Crystal	System	Method	Remark	Result
gaseous HfCl3(NC4H8)	name: trichloro(pyrrolidino)hafnium	ωB97X-D3(BJ)	-	ZPE correction 3.359 eV
gaseous GeH2Br	name: bromogermyl radical	ωB97X-D3(BJ)	-	ZPE correction 0.413 eV
gaseous Ni(CO)(CNMe)	name: carbonyl(methyl isocyanide)nickel	ωB97X-D3(BJ)	-	ZPE correction 1.502 eV
gaseous GeCl2(OMe2)	name: dichloro(dimethyl ether)germanium	ωB97X-D3(BJ)	-	ZPE correction 2.316 eV
gaseous SbEtCl2⁻	doublet, anion of: dichloro(ethyl)antimony	ωB97X-D3(BJ)	-	ZPE correction 1.826 eV
gaseous Si(OMe)3(OAc)	name: (acetato)trimethoxysilane	ωB97X-D3(BJ)	-	ZPE correction 4.967 eV
gaseous Hf(NEtMe)4⁺	doublet, cation of: tetrakis(ethylmethylamido)hafnium (TEMAH)	ωB97X-D3(BJ)	-	ZPE correction 12.070 eV
gaseous WSCl2	name: dichlorosulfidotungsten	ωB97X-D3(BJ)	a ground state's spin is unsure	ZPE correction 0.107 eV
gaseous InMe2(OSiH3)⁻	doublet, anion of: dimethyl(siloxo)indium	ωB97X-D3(BJ)	-	ZPE correction 2.667 eV
gaseous GeBrI3	name: bromotriiodogermane	ωB97X-D3(BJ)	-	ZPE correction 0.094 eV; harmonic frequency of the softest vibrational mode 58 cm-1; highest vibrational frequency in the harmonic approximation 336 cm-1
gaseous AsO2⁺	singlet, cation of: arsenic dioxide	ωB97X-D3(BJ)	-	ZPE correction 0.147 eV
gaseous GeF3I	name: trifluoroiodogermane	ωB97X-D3(BJ)	-	ZPE correction 0.222 eV; harmonic frequency of the softest vibrational mode 140 cm-1; highest vibrational frequency in the harmonic approximation 767 cm-1
gaseous WO(NMe2)	name: (dimethylamido)oxotungsten	ωB97X-D3(BJ)	-	ZPE correction 2.311 eV
gaseous In(CH2Ph)Cl2⁺	doublet, cation of: (benzyl)dichloroindium	ωB97X-D3(BJ)	-	ZPE correction 3.284 eV
gaseous IrF(CO)⁻	doublet, anion of: carbonylfluoroiridium	ωB97X-D3(BJ)	-	ZPE correction 0.278 eV; harmonic frequency of the softest vibrational mode 107 cm-1; highest vibrational frequency in the harmonic approximation 1974 cm-1
gaseous ZrCl(OH)2	name: chlorodihydroxozirconium	ωB97X-D3(BJ)	-	ZPE correction 0.709 eV; harmonic frequency of the softest vibrational mode 69 cm-1; highest vibrational frequency in the harmonic approximation 4006 cm-1